DFT results

ordered AuAlSe1.5Te0.5 [C2] by DFT-PBE -> mass density 6.353 g cm⁻³, mean nearest-neighbour (NN) spacing 2.493 Å, unit-cell edge length a 12.79 Å, lattice constant b 6.067 Å, cell length c 6.168 Å, conventional unit cell angle β 117.4 degrees
CsPbI2Br perovskite [P4/mmm] by DFT-PBEsol -> mass density 4.855 g cm⁻³, mean nearest-neighbour (NN) spacing 3.284 Å, unit-cell edge length a 6.273 Å, cell length c 5.857 Å, shortest interatomic distance involving Pb 2.928 Å
SrCuGaP2 [I-4m2] by DFT-PBEsol -> mass density 5.037 g cm⁻³, mean nearest-neighbour (NN) spacing 2.581 Å, unit-cell edge length a 3.827 Å, cell length c 12.74 Å, average Sr-site bond length (8 nearest neighbors) 3.189 Å
Ca6BiSbN2 [Fm-3m] by DFT-r2SCAN -> mass density 4.319 g cm⁻³, mean nearest-neighbour (NN) spacing 2.634 Å, unit-cell edge length a 9.732 Å, average Sb-site bond length (12 nearest neighbors) 3.441 Å
rock-salt VN [Fm-3m] by DFT-PBE -> mass density 6.168 g cm⁻³, mean nearest-neighbour (NN) spacing 2.060 Å, unit-cell edge length a 4.120 Å, average V-site bond length (6 nearest neighbors) 2.060 Å [experiment: density 6.13 g/cm³ (298 K), a = 4.13 Å (NaCl type)]
ordered Cd0.5Zn0.5O [P4/mmm] by DFT-PBE -> mass density 7.169 g cm⁻³, mean nearest-neighbour (NN) spacing 2.293 Å, unit-cell edge length a 3.255 Å, cell length c 4.586 Å, average Cd-site bond length (6 nearest neighbors) 2.299 Å
rock-salt InN [Fm-3m], -0.75% biaxial strain in the (001) plane by DFT-PBE -> mass density 8.265 g cm⁻³, mean nearest-neighbour (NN) spacing 2.336 Å, shortest N–neighbor distance in the first coordination shell 2.336 Å, maximum first-shell bond length around nitrogen 2.370 Å, perpendicular strain ε_⊥ along the (001) normal 0.695 % [experiment: unstrained InN (P63mc): density 6.88 g/cm³]
ordered Y3In0.5Al0.5N4 [C2/m] by DFT (LDA) -> mass density 6.259 g cm⁻³, mean nearest-neighbour (NN) spacing 2.309 Å, unit-cell edge length a 21.52 Å, lattice constant b 3.358 Å, cell length c 5.802 Å, conventional unit cell angle β 94.89 degrees
Nb2RhGa [Pmmm] by DFT-PBEsol -> mass density 9.605 g cm⁻³, mean nearest-neighbour (NN) spacing 2.689 Å, unit-cell edge length a 2.813 Å, lattice constant b 4.068 Å, cell length c 5.415 Å, average Nb-site bond length (12 nearest neighbors) 2.800 Å
In3Cu5O4 [C2/m], under 20 GPa by DFT-PBE -> mass density 8.086 g cm⁻³, mean nearest-neighbour (NN) spacing 2.030 Å, shortest Cu–neighbor distance in the first coordination shell 1.848 Å, maximum first-shell bond length around copper 1.920 Å, volumetric change -29.87 %
WGeO4 [P4/mmm] by rev-vdW-DF2 -> mass density 9.016 g cm⁻³, mean nearest-neighbour (NN) spacing 2.108 Å, unit-cell edge length a 3.452 Å, cell length c 4.954 Å, average W-site bond length (4 nearest neighbors) 2.099 Å
MoAg [R-3m] by DFT-PBEsol -> mass density 10.69 g cm⁻³, mean nearest-neighbour (NN) spacing 2.738 Å, unit-cell edge length a 2.738 Å, cell length c 14.63 Å, shortest interatomic distance involving Mo 2.738 Å
La2ScAlO6 [P4/mmm] by DFT-PBE -> mass density 6.004 g cm⁻³, mean nearest-neighbour (NN) spacing 2.089 Å, unit-cell edge length a 3.974 Å, cell length c 7.807 Å, average La-site bond length (12 nearest neighbors) 2.794 Å
ScB5N6 [P-62m] by r2SCAN+D3(BJ) -> mass density 2.677 g cm⁻³, mean nearest-neighbour (NN) spacing 1.504 Å, unit-cell edge length a 4.613 Å, cell length c 6.161 Å, average Sc-site bond length (3 nearest neighbors) 1.952 Å
ordered Cs0.5Li0.5NbSe3 [R32] by DFT-PBE -> mass density 5.229 g cm⁻³, mean nearest-neighbour (NN) spacing 2.658 Å, unit-cell edge length a 7.082 Å, cell length c 17.53 Å, average Cs-site bond length (3 nearest neighbors) 3.323 Å
WOTe [P-6m2] by rev-vdW-DF2 -> mass density 10.43 g cm⁻³, mean nearest-neighbour (NN) spacing 2.430 Å, unit-cell edge length a 3.125 Å, cell length c 12.33 Å, average Te-site bond length (3 nearest neighbors) 2.708 Å